DFT results

low-cristobalite SiO2(101) surface with 4.9 Cl per 100 Å², etch step (*O)SiCl3 + Cl2(g) → *OCl + SiCl4(g) (Cl2 breaking the last Si-O back bond; once the site has reacted with 2 HCl), 1.63 nm² supercell | HSE06-D3(BJ)//r2SCAN+rVV10 | calculated HOMO–LUMO gap of the thin slab before the step, including surface states: 7.47 eV | energy of the highest occupied state of the initial slab, referenced to vacuum: -8.94 eV | lowest unoccupied level of the slab relative to the vacuum level before reaction: -1.47 eV | calculated thin-slab band gap including surface states after the reaction step and removal of any gaseous product: 5.54 eV | E_HOMO − E_vac of the slab (after the step, any gaseous product desorbed): -8.73 eV | E_LUMO − E_vac of the slab (after the step, any gaseous product desorbed): -3.20 eV